## hcp elemental terbium
r2SCAN results
shortest Tb–Tb distance: 3.55 Å